{"compound": "Cr3Si", "space_group": "Pm-3n", "method": "r²SCAN", "density of states N(E) averaged over approximately E_F ± 0.4 eV [states/eV per atom]": 0.648}
{"compound": "Ti3TaIn2", "space_group": "P-3m1", "method": "MACE-MPA-0 (machine-learned potential)", "remark": "without LO-TO splitting", "highest phonon wavenumber at q = 0 (without LO–TO splitting) [1/cm]": 213}